First-principles data

Q: What does r2SCAN give for cubic YAgPd6O8 in Pm-3, No. 200?
A: The shear modulus is 49.0 GPa, the elastic modulus (E) is 135 GPa, the ν is 0.38, the crystallographic density Dx is 8.30 g/cm^3, the hydrostatic bulk modulus is 188 GPa and the universal elastic anisotropy index is 0.48.

Task: estimate the r2SCAN result for BaAuSeF in Cmme.
Answer: shear modulus 18.3 GPa, elastic modulus (E) 48.9 GPa, ν 0.34, crystallographic density Dx 7.59 g/cm^3, hydrostatic bulk modulus 49.3 GPa and universal elastic anisotropy index 1.6

Task: estimate the r2SCAN result for Y2TiFeSi2 in P-4m2.
Answer: shear modulus 55.0 GPa, elastic modulus (E) 138 GPa, ν 0.25, crystallographic density Dx 4.81 g/cm^3, hydrostatic bulk modulus 92.0 GPa and universal elastic anisotropy index 0.65

Task: estimate the r2SCAN result for stannite Cu2HgSnSe4 in I-42m, No. 121.
Answer: shear modulus 21.5 GPa, elastic modulus (E) 57.7 GPa, ν 0.34, crystallographic density Dx 6.41 g/cm^3, hydrostatic bulk modulus 60.0 GPa and universal elastic anisotropy index 0.94
In the lab, it shows a density of 6.47 g/cm³ (tetragonal).

Task: estimate the r2SCAN+rVV10 result for triclinic C6H18B10O2 in P-1, No. 2.
Answer: shear modulus 6.9 GPa, elastic modulus (E) 17.2 GPa, ν 0.25, crystallographic density Dx 1.26 g/cm^3, hydrostatic bulk modulus 11.2 GPa and universal elastic anisotropy index 0.47

Q: What does r2SCAN give for Ca2Au4Zn3Sn in P-4m2?
A: The shear modulus is 13.1 GPa, the elastic modulus (E) is 37.2 GPa, the ν is 0.42, the crystallographic density Dx is 9.39 g/cm^3, the hydrostatic bulk modulus is 71.7 GPa and the universal elastic anisotropy index is 1.0.

Q: What does r2SCAN give for rhombohedral LaIr3Si7 in R-3c, No. 167?
A: The shear modulus is 128 GPa, the elastic modulus (E) is 310 GPa, the ν is 0.21, the crystallographic density Dx is 8.75 g/cm^3, the hydrostatic bulk modulus is 180 GPa and the universal elastic anisotropy index is 0.02.

Q: What does r2SCAN give for tetragonal LaNi4As3 in P4/mmm, No. 123?
A: The shear modulus is 29.7 GPa, the elastic modulus (E) is 81.1 GPa, the ν is 0.36, the crystallographic density Dx is 7.79 g/cm^3, the hydrostatic bulk modulus is 82.8 GPa and the universal elastic anisotropy index is 4.1.

Q: What does r2SCAN give for hexagonal Ca3PtGa3Sn2 in P-62m, No. 189?
A: The shear modulus is 38.1 GPa, the elastic modulus (E) is 94.5 GPa, the ν is 0.24, the crystallographic density Dx is 6.25 g/cm^3, the hydrostatic bulk modulus is 60.0 GPa and the universal elastic anisotropy index is 0.43.

Q: What does r2SCAN give for SrPd4SbAs2 in P4/mmm?
A: The shear modulus is 28.5 GPa, the elastic modulus (E) is 78.3 GPa, the ν is 0.37, the crystallographic density Dx is 8.26 g/cm^3, the hydrostatic bulk modulus is 104 GPa and the universal elastic anisotropy index is 0.72.

Task: estimate the r2SCAN result for SmCr4Al8 in I4/mmm.
Answer: shear modulus 85.4 GPa, elastic modulus (E) 198 GPa, ν 0.16, crystallographic density Dx 4.47 g/cm^3, hydrostatic bulk modulus 96.5 GPa and universal elastic anisotropy index 0.07

Task: estimate the r2SCAN result for trigonal Mg6RhAg2 in P-3m1, No. 164.
Answer: shear modulus 26.5 GPa, elastic modulus (E) 69.7 GPa, ν 0.32, crystallographic density Dx 4.68 g/cm^3, hydrostatic bulk modulus 62.8 GPa and universal elastic anisotropy index 4.2